We ran PBEsol+SOC on MnCoS3 (P2_1/m) and found that its net spin moment is 0.46 μ_B/atom.
We ran rev-vdW-DF2 on Nb3TiO8 (P-3m1) and found that its net spin moment is 0.25 μ_B/atom.
We ran DFT (r2SCAN) on NiCoFe5 (Cm) (-3% biaxial strain in the (100) plane) and found that its net spin moment is 2.36 μ_B/atom.
When FeBaSbO6 (P312) (spins ferromagnetic) is calculated with SCAN, the net spin moment is 0.33 μ_B/atom.
We ran r2SCAN+rVV10 on Ni5Pd2Fe (I4/mmm) (at 6 GPa) and found that its net spin moment is 0.87 μ_B/atom.
We ran hybrid DFT (HSE06) on FeAs3O7 (C222_1) (remark: not the ground state) and found that its net spin moment is 0.09 μ_B/atom.
When Fe3Ni (Cmmm) is calculated with WC, the net spin moment is 1.97 μ_B/atom.
When ZnRuCa2O6 (I4/m) is calculated with DFT-PBEsol, the net spin moment is 0.20 μ_B/atom.
We ran TPSS on Pt2VS6 (P-3m1) and found that its net spin moment is 0.12 μ_B/atom.
We ran DFT (LDA) on Ni3Cr (Pmmm) and found that its net spin moment is 0.00 μ_B/atom.
When Ni2Np (R-3m) (+0.5% uniaxial strain along [0001]) is calculated with DFT-PBEsol, the net spin moment is 0.00 μ_B/atom. As measured, unstrained Ni2Np (Fd-3m) has a saturation moment per atom of 0.4 μB.
When RuLuSr2O6 (P4/mmm) is calculated with MVS (remark: not the ground state), the net spin moment is 0.29 μ_B/atom.
When Cu4AgPt2Ru (R-3m) (+1% biaxial strain in the (11-20) plane) is calculated with DFT (r2SCAN), the net spin moment is 0.29 μ_B/atom.
When MnTe3 (P2_1/m) is calculated with r2SCAN+SOC, the net spin moment is 0.66 μ_B/atom.
We ran rMS-RPBEl on HfTi2SrO6 (P-6m2) and found that its net spin moment is 0.18 μ_B/atom.
When CoVSb (F-43m) (spins up-up-down-down) is calculated with DFT (LDA), the net spin moment is 0.00 μ_B/atom. As measured, CoVSb (C1_b half-Heusler, F-43m) has a saturation moment per atom of 0.06 μB.
When MoCrHf2N2 (Amm2) is calculated with r2SCAN+SOC (remark: doubtful), the net spin moment is 0.44 μ_B/atom.
We ran DFT-PBEsol on Ni17La2 (R-3m) and found that its net spin moment is 0.35 μ_B/atom.
We ran DFT-PBEsol on NiFe3Co4 (P-4m2) (at 3 GPa) and found that its net spin moment is 1.78 μ_B/atom.
When RhNi5MnTa (Pmmm) is calculated with vdW-DF-C09, the net spin moment is 0.53 μ_B/atom.
We ran DFT (r2SCAN) on Ir2PuSi2 (P4/nmm) (+1.5% uniaxial strain along [110]) (remark: not the ground state) and found that its net spin moment is 1.03 μ_B/atom.
When β-CrRbCl3 (C2/m) is calculated with DFT (r2SCAN), the net spin moment is 0.80 μ_B/atom.
When rhombohedral BiFeO3 (R3c) (+1.8% shear strain between [1-100] and [11-20]) is calculated with hybrid DFT (HSE06), the net spin moment is 0.00 μ_B/atom. Experiment gives BiFeO3 (perovskite) a saturation moment per atom of 0.01 μB (in a saturating field, 5 K, weak ferromagnetism of canted antiferromagnet, epitaxial film, SQUID magnetometry).
We ran DFT (r2SCAN) on CoPdRhZr (Pmmm) and found that its net spin moment is 0.42 μ_B/atom.
We ran DFT (r2SCAN) on Rb3RhO4 (I4/mmm) (-1% uniaxial strain along [100]) and found that its net spin moment is 0.25 μ_B/atom.
We ran DFT-PBEsol on Fe5B2Pb (I4/mcm) and found that its net spin moment is 1.06 μ_B/atom.
When CoAgRu (Pmm2) is calculated with r2SCAN-L, the net spin moment is 0.69 μ_B/atom.
We ran HISS on Ni3Co (I4/mmm) and found that its net spin moment is 1.05 μ_B/atom. Experiment gives Co0.25Ni0.75 (alloy, fcc, Fm-3m) a saturation moment per atom of 0.876 μB (298 K).
When Fe6InGe (P4/mmm) (+4.5% shear strain between [110] and [001]) is calculated with DFT (r2SCAN), the net spin moment is 1.86 μ_B/atom.
We ran DFT (LDA) on Ru2Mn (P-3m1) (remark: not the ground state) and found that its net spin moment is 0.63 μ_B/atom.
When FeMg4STe4 (I-4) is calculated with hybrid DFT (HSE06), the net spin moment is 0.40 μ_B/atom.
We ran DFT (LDA) on Ga4Mn (Im-3m) and found that its net spin moment is 0.00 μ_B/atom.